Task: estimate the r2SCAN+SOC result for Ba3BiO3Cl3 (space group Pnma).
Answer: valence spin splitting 0.00 meV, valence spin splitting coefficient α 0.00 eV Å, conduction spin splitting 0.00 meV and conduction spin splitting coefficient α 0.00 eV Å

Q: What does r2SCAN+rVV10 shifted to the HSE06 gap give for Nd2B6O10(OH)4·H2O (space group C2/c) (remark: 4f levels left out)?
A: The onset of direct absorption at 1 per μm is 7.48 eV, the theoretical onset above band gap is 0.16 eV, the onset of direct absorption at 10 per μm is 8.09 eV, the direct absorption at 589 nm is 0.00 per μm and the efficiency of an ideal solar cell 0.5 μm thick by direct absorption is 0.0 %.

Q: What does r²SCAN give for H13Mg4NaOs2 (space group P63/mmc, #194)?
A: The mean Bader basin volume (Na) is 9.3 Å³, the mean Bader basin volume (Mg) is 5.8 Å³, the mean Bader basin volume (Os) is 20.2 Å³ and the mean Bader basin volume (H) is 8.4 Å³.

Q: What does r²SCAN give for Sc2Au4ZnAl (space group R-3m)?
A: The states at the Fermi level per eV per atom of its element (Sc 3d) is 0.88, the states at the Fermi level per eV per atom of its element (Au 5d) is 0.092, the states at the Fermi level per eV per atom of its element (Zn 3d) is 0.005 and the states at the Fermi level per eV per atom of its element (Al 3p) is 0.37.